PBEsol predicts that Li₂AgP in P6₃/mmc has an atomic volume of 15.4 Å³ per atom.
PBE gives Hf₃W₃BiSb in R3 an atomic volume of 19.4 Å³ per atom.